First-principles data

According to r²SCAN+U, TiBO3 [C2/c] has a total magnetic moment per atom of 0.20 μB per atom.

At the DFT-r2SCAN level, LaNiRhSbAs [P4/nmm] shows a total magnetic moment per atom of 0.05 μB per atom.

At the r²SCAN+rVV10 level, Ag3Cl4F [Cc] shows a total magnetic moment per atom of 0.00 μB per atom.

At the r²SCAN+U level, LiScVCl6 [P-31c] shows a total magnetic moment per atom of 0.33 μB per atom.

According to r²SCAN+U, FeAl2(PO4)3 [P1] has a total magnetic moment per atom of 0.00 μB per atom.

According to DFT-r2SCAN, Sc8CoCu2 [C2/m] has a total magnetic moment per atom of 0.07 μB per atom.

At the DFT-r2SCAN level, Li2SrIrF8 [P-1] shows a total magnetic moment per atom of 0.00 μB per atom.

According to r²SCAN+U, RbCrV2O7 [P2/c] has a total magnetic moment per atom of 0.27 μB per atom.

According to r²SCAN+U, Np2PuO6 [Immm] has a total magnetic moment per atom of 0.00 μB per atom.

At the r²SCAN+rVV10 level, NpSbSe4 [C2/m] shows a total magnetic moment per atom of 0.00 μB per atom.

At the r²SCAN+rVV10 level, LiMnIn4Se8 [R3m] shows a total magnetic moment per atom of 0.29 μB per atom.

According to DFT-r2SCAN, Y12Co5In [Immm] has a total magnetic moment per atom of 0.00 μB per atom.